crystal	space group	system	theory	remark	result	measured
Ge8NbTi3	C222, orthorhombic	W_Ti center (site 2 of 2), 1 of 6 replaced	HSE06 hybrid DFT	-	electronic DOS in a window of about ±0.4 eV centered on the Fermi energy 0.309 states/eV per atom	-
Ge2TaTi2	P4/mbm, tetragonal	-	DFT (PBEsol)	-	softest optical mode frequency at q = 0 (negative if unstable) 85.33 cm-1	-
Ca3Cu7Mg2	R-3m	-	DFT-LDA	-	volume 16 Å^3/atom	-
B2GeMg2Rh5	P4/mbm, tetragonal	Ga_Ge center, 1 of 4 replaced	HSE06 hybrid DFT	-	substitutional energy -0.3 eV	-
ilmenite-type O3TiZn	-	Ni_Zn center, x_Ni = 25%	DFT-LDA	-	calculated max. energy gap near E_F 1.096 eV; calculated highest occupied to lowest unoccupied eigenvalue gap 1.096 eV	undoped O3TiZn (R-3): band gap 3.1 eV
Al2Au3GaTi3Zn3	P-1, triclinic	-	r2SCAN meta-GGA	-	average nearest-neighbor distance around Al (CN = 12) 2.804 Å	-
As4BGa7Sb4	Amm2, orthorhombic	In_Ga center (site 3 of 5), 1 of 14 replaced	SCAN+rVV10	doubtful: it includes the strain energy of another functional's geometry	substitutional energy 0.2 eV	-
Hf3S4Se8Ti2Zr	P1, triclinic	-	r²SCAN+D3(BJ)	doubtful: the cell may not be fully relaxed	directional harmonic mean hole mass ⟨1/m_h*⟩⁻¹ 0.543 m₀	-
I2S2Ti	P-1, triclinic	atomically thin sheet, 1-layer-thick film	HLE17	-	CBM depth below vacuum 6.4 eV	-
FrMnF3	Pm-3m	-	TASK	-	largest local magnetic moment (spin contribution) 4.690 μB	-
A15 Mo3Si	Pm-3n, cubic	-	r2SCAN meta-GGA	-	lattice parameter a 4.883 Å	a = 4.898 Å (A15)
BLaPdPt3	P-31m, trigonal	-	DFT (PBEsol)	-	electronic DOS in a window of about ±0.4 eV centered on the Fermi energy 0.340 states/eV per atom	-
Au2LaZn2	I4/mmm, tetragonal	-	r²SCAN+SOC	-	electronic DOS in a window of about ±0.4 eV centered on the Fermi energy 0.528 states/eV per atom	-
Tl3Cd2I7	Pbam	(010) surface, 22.1 Å film	HSE06 hybrid DFT	-	VBM depth below vacuum 6.1 eV	-
TiB	Pnma	F substituting for B, 1 in 16	HSE06 hybrid DFT	-	electronic DOS in a window of about ±0.4 eV centered on the Fermi energy 0.348 states/eV per atom	-
Fe13Co3	P4/mmm	neutral Fe vacancy (site 1 of 4), 32-atom cell	r2SCAN meta-GGA	doubtful	total spin moment m_s of the cell 77.63 μB	-